Calculated properties

1. C_O near the a-SiO$_2$/a-InGaZnO$_4$ interface, 4.0 Å into the amorphous InGaZnO4 from interface 1: r²SCAN (remark: one site in one model; shallow levels aren't counted; includes a wider rearrangement of the stack) stable charge with the Fermi level at the VBM of amorphous InGaZnO4 6 e, stable charge with the Fermi level at the CBM of amorphous InGaZnO4 4 e
2. a Ga vacancy with added 3 H near the interface of amorphous Al2O3 on amorphous InGaZnO4, 2.2 Å into the amorphous InGaZnO4 from interface 1: HSE (remark: one site in one model; shallow levels aren't counted; the passivant doesn't stay bonded at the defect; the defect moves or rebonds away from this site; includes a wider rearrangement of the stack; a more oxidized form may be more stable; its depth differs with its charge) stable charge with the Fermi level at the VBM of amorphous InGaZnO4 4 e, stable charge with the Fermi level at the CBM of amorphous InGaZnO4 0.00 e